Simulation summary

solid Ga(C3H9Sb)Cl3 (C3H9Sb has SMILES [CH3][Sb]([CH3])[CH3]) (molecular crystal, space group Pnma, 4 formula units per primitive cell) was studied in rev-vdW-DF2 (remark: this method missed its lab check on differences between like compounds), where its zero-point energy difference (gas − solid) equals -4.3 kJ/mol.